Calculated properties

Crystal  Space group  Case  Method  Site-exchange energy for two neighboring atoms [eV]
tetragonal InGaSb2  I-42d, tetragonal  Ga_In + In_Ga antisite pair, charge: 0  r²SCAN+rVV10  0.11